ScBi2SbTe6, sheet
functional: WC
remark: doubtful
IP: 5.0 eV

WC-type niobium nitride (112̄0) in P6̄m2, slab thickness = 8.9 Å
functional: DFT-PBE
WF: 4.1 eV
observed: NbN (phase not stated): work function 3.92 eV

HfZrTi₄V₂Si₈ in Cmmm
functional: DFT-PBE
volume: 15 Å³/atom

GaAlO₃ (0001) in R3̄, slab thickness = 17.9 Å
functional: DFT-r2SCAN
remark: doubtful: it includes the strain energy of another functional's geometry
specific surface energy: 1.2 J/m^2